tetragonal In5NiRh4 (P4/mmm) by HSEsol → calculated E_gap 0.00 eV
cubic In2Zr6N (Fm-3m) by r²SCAN → calculated E_gap 0.00 eV
cubic Ga6CrLa2 (110) (Fm-3m), 6.3 Å film by PBEsol+DMFT (remark: not the ground state) → calculated E_gap 0.00 eV
tetragonal Cu2MoTi5 (100) (I4/mmm), 11.1 Å film by LDA → calculated E_gap 0.00 eV
trigonal SnYCsCl6 (11-20) (P312), 10.8 Å film by HSE12s → calculated E_gap 4.67 eV
ScPd2Pb (Fm-3m) by PBEsol → calculated E_gap 0.00 eV
triclinic In3AlZn4N4O4 (P1) by N12-SX → calculated E_gap 2.07 eV
RhMnTiHf, (110)-oriented film, about 9 Å thick, with Co for the outermost Mn by HSE06 → calculated E_gap 0.00 eV
Rb2TiF5 (Immm), (010) surface, 6.3 Å film by PBEsol+DMFT → calculated E_gap 1.53 eV
Pu4SbP3 (Pm-3m) by HSE06 → calculated E_gap 0.00 eV
tetragonal GdOCl (P4/nmm) by HSE03 → calculated E_gap 5.72 eV
monoclinic Ca2SiO4 (001) (C2/c), 8.9 Å film by LDA → calculated E_gap 3.94 eV
orthorhombic MoTiHf2N2 (Amm2) by HISS → calculated E_gap 0.00 eV
rhombohedral CoCl3 (R-3), ultrathin sheet, 1 layer by HSE06 → calculated E_gap 3.49 eV
triclinic MgKSbBr5Cl (P1) by HSE06 → calculated E_gap 3.83 eV
CaCuAl, (100) film, about 14 Å thick (on the ordered crystal's own axes), with Zn for the outermost Cu by HSE06 → calculated E_gap 0.00 eV
rhombohedral CuAg2Co (11-20) (R3m), 6.8 Å film by r²SCAN → calculated E_gap 0.00 eV
Hf2ZrSnS8 (Pm), sheet, 2 layers by HSE03 → calculated E_gap 1.46 eV
WIr (P4/mmm), (110) surface, 5.8 Å film by LDA → calculated E_gap 0.00 eV
RbSnCl3 (Amm2), (010) surface, 15.2 Å film by HISS (remark: doubtful: the cells may differ in a second way, such as a distortion that only some of them made, so their differences needn't come from the stated change) → calculated E_gap 3.22 eV
cubic PdHf6Sb (Pm-3) by HISS → calculated E_gap 0.00 eV
trigonal Cd2Mg2S3Te (11-20) (P3m1), 6.3 Å film by PBEsol → calculated E_gap 2.05 eV
cubic Tl3Ca (Pm-3m) by r²SCAN → calculated E_gap 0.00 eV [experimental value: band gap = 0 eV (a metal, no gap)]
hexagonal Au2Sb (0001) (P6_3/mmc), 4.3 Å film by TM → calculated E_gap 0.00 eV